First-principles data

DFT-r2SCAN gives RaIrF6 (space group R-3m) a VB effective density of states at room temperature of 6.2e+20 per cm³, a valence-band separation E_v1 − E_v2 within the VBM spin channel of 0.00 eV and a depth of the opposite-spin valence-band top below the VBM of 0.26 eV.
DFT-r2SCAN gives CuNiZrTe3 (space group C2/m) a Cu 3d partial density of states at the Fermi level per eV per Cu atom of 0.12, a Ni 3d partial density of states at the Fermi level per eV per Ni atom of 0.98, a Zr 4d partial density of states at the Fermi level per eV per Zr atom of 0.36, a Te 5s partial density of states at the Fermi level per eV per Te atom of 0.006 and a Te 5p partial density of states at the Fermi level per eV per Te atom of 0.29.
DFT-r2SCAN predicts that HfZr3Bi2As2 (space group P3m1) has a formation energy from the elements of -0.91 eV/atom.
r2SCAN+rVV10 gives C30H22N8O2 (space group P-1) an effective mass of electrons of 8.90 mₑ.
DFT-r2SCAN gives Ra2AuInO4 (space group P4/mmm) an occupation n_5d per Au atom of 9.4, a VBM-referenced center of mass of the occupied Au 5d partial DOS of -3.19 eV, an occupation n_5s per In atom of 0.5, a VBM-referenced center of mass of the occupied In 5s partial DOS of -5.49 eV, an occupation n_5p per In atom of 0.7 and a VBM-referenced center of mass of the occupied In 5p partial DOS of -3.71 eV.
DFT-r2SCAN gives Pd2Ag6Au (space group P42/mnm) a minimum Ag–Ag interatomic distance of 2.86 angstrom, a minimum palladium–silver bond distance d_min of 2.86 angstrom and a minimum palladium–gold bond distance d_min of 2.86 angstrom.
r2SCAN+rVV10 predicts that Hg(ClO4)2·6H2O (space group P-3m1) has an EFG V_zz (H) of 3.97 ×10²¹ V/m², an asymmetry parameter of the electric field gradient at H of 0.11, an abs(C_Q) for H of 0.274 MHz, a H NQR frequency ν_NQR (highest line) of 0.213 MHz, an EFG V_zz (Cl) of -0.192 ×10²¹ V/m² and an asymmetry parameter of the electric field gradient at Cl of 0.00.
r2SCAN+rVV10 gives Na3LaNd2Te6 (space group C2/m) an n-type DOS effective mass of 1.2 mₑ, an effective DOS N_c (T = 300 K) of 3.2e+19 per cm³, a spacing of the two lowest CBs of 0.26 eV, an effective mass of a hole (m*_h) of 0.87 mₑ, a hole density-of-states effective mass of 2.2 mₑ and a VB effective density of states at room temperature of 8e+19 per cm³.
DFT-HSE06 gives Cs2KLuF6 (space group I4/m) a calculated smallest direct gap of 8.52 eV, a calculated E_g (with SOC) of 8.32 eV and a calculated E_g^dir (with SOC) of 8.32 eV.
DFT-r2SCAN predicts that Ca3Pd2Ga4 (space group C2/m) has a plasma energy of 3.31 eV, a Fermi-surface rms average of v_F of 4.38 ×10⁵ m/s, a ρλ of 20.9 ×10⁻¹⁶ Ω m², a minimum unscreened plasma frequency of 2.67 eV, a largest principal plasma frequency of 4.00 eV and a ρ × λ (best axis) of 15.1 ×10⁻¹⁶ Ω m².
DFT-r2SCAN predicts that Cu8Au2Ge (space group C2/m) has a real part of the dielectric constant at a wavelength of 633 nm of -13 and an imaginary permittivity ε″ at 633 nm of 15.
r2SCAN+rVV10 predicts that Dy(NO3)3 (space group P21/c) (remark: 4f levels left out) has an energy above the convex hull of 0.0 meV atom⁻¹ and a D_calc of 3.68 g/cm³.
DFT-r2SCAN predicts that Na2UTi2S6 (space group C2/m) has an abs(m_spin) on U (SOC) of 1.80 μB, an abs(m_spin) on Ti (SOC) of 0.73 μB and a total spin moment (SOC included) of 3.89 μB per formula unit.
r2SCAN+U predicts that Mn15CrO32 (space group C2/m) has an EFG V_zz (Cr) of 6.90 ×10²¹ V/m², an asymmetry parameter of the electric field gradient at Cr of 0.01, an abs(C_Q) for Cr of 25.0 MHz and a Cr NQR frequency ν_NQR (highest line) of 12.5 MHz.
r2SCAN+rVV10 gives Ge2IrTe2Se2 (space group C2/m) an ε″ (interband, 3 eV) of 11 and an ε″ (interband, 5 eV) of 12.
DFT-r2SCAN predicts that Nd3O3(PO4) (space group C2/m) has a valence-band separation E_v1 − E_v2 of 0.00 eV.
r2SCAN+rVV10 gives RhTeCl (space group C2/m) an average Bader volume of Rh of 16.8 Å^3, an average Bader volume of Te of 28.8 Å^3 and an average Bader volume of Cl of 24.3 Å^3.
DFT-r2SCAN predicts that Hf2Pd3Au4 (space group C2/m) has an average Bader volume of Hf of 12.5 Å^3, an average Bader volume of Pd of 16.9 Å^3 and an average Bader volume of Au of 19.1 Å^3.
DFT-r2SCAN gives Ti2AgAu (space group Pmma) a magnetic moment per atom of 0.00 μ_B/atom.
DFT-r2SCAN predicts that La2Pd4Al3Si (space group P-4m2) has a bare conduction-electron plasma energy E_p of 4.13 eV, a minimum unscreened plasma energy over polarizations of 2.85 eV, a ħω of the lowest plasmon of 12.32 eV, a plasmonic FOM (−Re ε/Im ε) at 633 nm of 0.54, a total solar absorptance of an opaque surface of 36 % and a VLT (10 nm film) of 35 %.
DFT-r2SCAN predicts that Chevrel-phase PrMo6S8 has an EFG V_zz (Mo) of -3.39 ×10²¹ V/m², an asymmetry parameter of the electric field gradient at Mo of 0.78, an abs(C_Q) for Mo of 1.81 MHz and a Mo NQR frequency ν_NQR (highest line) of 0.495 MHz.
r2SCAN+rVV10 gives Cs2AsH (space group Cmcm) an occupation n_5p per Cs atom of 6.0, a VBM-referenced center of mass of the occupied Cs 5p partial DOS of -9.33 eV, an occupation n_4s per As atom of 1.7, a VBM-referenced center of mass of the occupied As 4s partial DOS of -9.27 eV, an occupation n_4p per As atom of 4.4 and a VBM-referenced center of mass of the occupied As 4p partial DOS of -0.96 eV.
r2SCAN+rVV10 shifted to the HSE06 gap predicts that MnTiS4 (space group P2/m) has a long-wavelength refractive index of 3.77, an electronic dielectric constant of 14.2, a real part of the complex refractive index at 589 nm of 3.45, a double refraction at long wavelengths of 1.258, a birefringence value (Δn) at λ = 589 nm of 0.520 and a direct absorption edge (α = 1 μm⁻¹) of 0.99 eV.
r2SCAN shifted to the HSE06 gap gives TlGaF4 (space group C2/c) an index of refraction for 589 nm light polarized perpendicular to the bc-plane of 1.71, a n_b(589 nm) of 1.76 and an index of refraction for c-polarized light (589 nm) of 1.76.
DFT-r2SCAN gives CaPd12Bi3 (space group P4/mmm) a plasma energy of 2.40 eV, a Fermi-surface rms average of v_F of 3.65 ×10⁵ m/s, a ρλ of 35.0 ×10⁻¹⁶ Ω m², a minimum unscreened plasma frequency of 1.66 eV, a largest principal plasma frequency of 2.70 eV and a ρ × λ (best axis) of 28.2 ×10⁻¹⁶ Ω m².
r2SCAN+rVV10 gives WTe3 (space group P21/c) a stiffness coefficient c11 of 43.5 GPa, a stiffness coefficient c12 of 23.9 GPa, a stiffness coefficient c13 of 26.8 GPa, a stiffness coefficient c22 of 118 GPa, a stiffness coefficient c23 of 37.5 GPa and a stiffness coefficient c33 of 94.1 GPa.
r2SCAN+rVV10 gives AgInSe2 (space group R3m) a plasma energy of 1.14 eV, a Fermi-surface rms average of v_F of 2.68 ×10⁵ m/s, a ρλ of 115 ×10⁻¹⁶ Ω m², a minimum unscreened plasma frequency of 0.64 eV, a largest principal plasma frequency of 1.32 eV and a ρ × λ (best axis) of 86.3 ×10⁻¹⁶ Ω m².
r2SCAN+rVV10 gives B1 LaP an abs. cross section per particle volume (small sphere in water, 400–700 nm) of 10 μm²/μm³ and an abs. cross section per particle volume (small sphere in water, 700–1350 nm) of 4.8 μm²/μm³.
r2SCAN+U predicts that MgFe(CO3)2 (space group P-1) has a K/G of 2.23, a longitudinal sound velocity of 7.44 km s⁻¹, a transverse speed of sound of 3.95 km s⁻¹, a Debye-averaged speed of sound of 4.41 km s⁻¹, a characteristic Debye temperature Θ of 619 K and an amorphous limit of the lattice thermal conductivity of 1.9 W/mK.
DFT-r2SCAN predicts that Ca2Ni3RhSb4 (space group P-4m2) has a density of states at the Fermi level with spin-orbit coupling of 0.64 per eV per atom.
r2SCAN+rVV10 predicts that C10H9FN2O4 (space group P-1) has an occupation n_2p per C atom of 2.6, a VBM-referenced center of mass of the occupied C 2p partial DOS of -5.24 eV, an occupation n_1s per H atom of 0.7, a VBM-referenced center of mass of the occupied H 1s partial DOS of -5.35 eV, an occupation n_2p per O atom of 4.4 and a VBM-referenced center of mass of the occupied O 2p partial DOS of -3.46 eV.
DFT-r2SCAN predicts that LaGdCu2O2S2 (space group P4mm) has a d ln M/d ln V of 0.01 and an inverse volume compressibility of 92.1 GPa.